DFT results

Task: estimate the transition-state theory on optB88-vdW//r2SCAN+rVV10 (no better than guessing on published processes) result for the initial uptake of HfCl4 after the inhibitor acetylacetone (enol) (100 Pa; a layer with a one-molecule gap in each cell wherever it stays) on bare W(110) vs. amorphous Si<sub>3</sub>N<sub>4</sub>, NH<sub>2</sub> and NH densities 4.3 and 4.3 nm⁻² (P<sub>prec</sub> = 10 Pa) (remark: r2SCAN+rVV10 missed its lab check on sticking probabilities; first steps on ideal surfaces, not a film's selectivity; one patch of a glass that a learned potential made; the limits are for a further step that takes 1 s or no time; the slab has a lower form; this approach missed its lab check on selectivity; uptake on Si3N4 may be too high; uptake on W(110) may be too high).
Answer: lower limit of log10 of the uptake rate on W(110) over that on Si3N4 (150 °C) 0.0, lower limit of log10 of the uptake rate on W(110) over that on Si3N4 (250 °C) 0.0, upper limit of log10 of the uptake rate on W(110) over that on Si3N4 (150 °C) 8.6 and upper limit of log10 of the uptake rate on W(110) over that on Si3N4 (250 °C) 7.4